Crystal	Space group	System	Functional	Remark	Result	expt.
AgAl₂Te₃I	Cm	-	MACE-MPA-0 (machine-learned potential)	-	bulk modulus 23 GPa	-
In2GaAlSb4	P3m1	-	WC	-	density of states within about 0.2 eV of the Fermi level 0.034 states/eV per atom	-
Sr₂Pt₂Cd	Immm	-	HSE06 hybrid DFT	doubtful: it includes the strain energy of another functional's geometry	energy of formation -0.80 eV per atom	-
Sn₃Pb₃Si₂	P3m1	-	HSE06 hybrid DFT	-	volume 33.0 Å³ per atom	-
Lu3ScZn2In2	I4mm	-	DFT (PBEsol)	-	bulk modulus 73 GPa	-
CaZn₂P₂	P-3m1	under biaxial strain of +3% in the (0001) plane	PET-OMat-S (machine-learned potential)	-	energy relative to the unstrained cell 15.50 meV/atom; mean in-plane stress, positive in tension 4.020 GPa	-
Al₃PAs₂	Pmm2	with the lattice vectors of Ga₃PAs₂	SCAN0	-	calculated band gap 2.74 eV	-
PbSnSeS	C2/m	-	DFT-LDA	doubtful: it includes the strain energy of another functional's geometry	energy of formation -0.50 eV per atom	-
FrK2I2Br	Cm	-	r2SCAN meta-GGA	-	lowest optical phonon at the zone centre (negative if imaginary) 22.99 cm⁻¹; mean electronic relative permittivity 2.679; long-wavelength refractive index (mean over directions) 1.637	-
RbBeBr₃	Cmc2₁	-	HSE06 hybrid DFT	-	calculated band gap 5.56 eV	-
LaRuC₂	Cmcm	-	SCAN	-	calculated band gap 0.00 eV	-
BaBiO₃ (barium bismuth oxide)	R3	-	DFT (PBEsol)	-	static permittivity 22.2	BaBiO3 (C2/m): static permittivity = 30.4
RuNiAgAl₂	I4mm	-	DFT (PBEsol)	-	density of states within about 0.2 eV of the Fermi level 0.397 states/eV per atom; shear modulus (Hill average) 81.81 GPa; Young's modulus (Hill average) 210.8 GPa; elastic constant C11 261.8 GPa; elastic constant C12 126.2 GPa; elastic constant C13 126.0 GPa	-
B2 PdCu	Pm-3m	-	vdW-DF3-opt2	-	density of states within about 0.2 eV of the Fermi level 0.968 states/eV per atom; mean Fermi velocity 3.130 10⁵ m/s	-
W₃Ru	Immm	-	optB88-vdW	-	volume 15.7 Å³ per atom	-
YZrSnC	P-3m1	-	DFT (PBEsol)	without LO-TO splitting	top optical phonon 525 cm⁻¹	-